Calculated properties

r²SCAN + spin-orbit coupling predicts that hole transport in Cu2Ga2TeS3 in #5 (remark: The undoped crystal's own electrons and holes change the coefficient by 10 μV/K or more up to 10¹⁸ per cm³ at 900 K, and the second set's often at heavier doping and lower temperature too. Those values hang on the gap, and on giving electrons and holes the same relaxation time. r2SCAN usually makes a gap too narrow. HSE06 gives these bands a gap of 1.74 eV) has a Seebeck coefficient at 300 K (doping 1e+18 per cm³) of 482 μV/K, a Seebeck coefficient at 300 K (doping 1e+19 per cm³) of 292 μV/K, a Seebeck coefficient at 300 K (doping 1e+20 per cm³) of 148 μV/K and a Seebeck coefficient at 300 K (doping 1e+21 per cm³) of 78 μV/K. HSE06 + spin-orbit coupling predicts that hole transport in NaCa4(BO3)3 in #40 (remark: The holes are so heavy that they may hop rather than move in bands, which the calculation assumes) has a Seebeck coefficient at 300 K (doping 1e+18 per cm³) of 741 μV/K, a Seebeck coefficient at 300 K (doping 1e+19 per cm³) of 542 μV/K, a Seebeck coefficient at 300 K (doping 1e+20 per cm³) of 344 μV/K and a Seebeck coefficient at 300 K (doping 1e+21 per cm³) of 141 μV/K.